formula; symmetry; method; result
CaScCo4; F-43m; r²SCAN; "ε″ (interband, 3 eV) 11; ε″ (interband, 5 eV) 6.2"
zirconium tin carbide (Zr5Sn2C3); R-3m; r²SCAN; "mean Zr Bader volume 13.6 Å³; mean Sn Bader volume 29.0 Å³; mean C Bader volume 14.9 Å³"
Cu-Al compound CuAl; P4/nmm; r²SCAN; "real dielectric function ε_1(633 nm) -14; imaginary permittivity ε″ at 633 nm 27"
C14H23NOSi; P-1; HSE; "calculated minimum direct band gap 6.77 eV; calculated energy gap including spin-orbit interaction 6.49 eV"
Hf-Rh-In compound Hf2RhIn; P4/mmm; r²SCAN; "PDOS(E_F) of hafnium 5d orbitals per eV per atom of Hf 0.90; PDOS(E_F) of rhodium 4d orbitals per eV per atom of Rh 0.47; PDOS(E_F) of indium 5s orbitals per eV per atom of In 0.028; PDOS(E_F) of indium 5p orbitals per eV per atom of In 0.18"
B4 O7 Yb1; Pmn2_1; r²SCAN; "energy above hull (E_hull) 0.0 meV/atom; cohesion energy 6.65 eV atom⁻¹; volumetric mass density 5.60 g/cm3; formation energy per atom including spin-orbit coupling -2.744 eV atom⁻¹"
Br1 I4 Rb5; Immm; HSE; "calculated minimum direct band gap 4.91 eV; calculated energy gap including spin-orbit interaction 4.59 eV; calculated E_g^dir (with SOC) 4.59 eV"
manganese iron tungsten oxide (Mn2FeWO6); P1; r2SCAN+U; "mean Mn Bader volume 10.2 Å³; mean Fe Bader volume 9.6 Å³; mean W Bader volume 8.6 Å³; mean O Bader volume 12.4 Å³"
silver zinc manganese selenide (AgZnMn4Se8); F-43m; r²SCAN; E_form -0.68 eV atom⁻¹
Cr-Pd-Au compound CrPd6Au2; P4_2/mnm; r²SCAN; Cr-projected spin moment magnitude from a calculation with spin-orbit coupling 3.42 μB
bismuth scandium sulfide (Bi3ScS6); R-3; r2SCAN+rVV10; compression modulus 56 GPa
nickel platinum chloride (NiPtCl6); P-31c; r2SCAN+U+rVV10; mean Ni spin magnetic moment including the spin polarization it induces 2 μB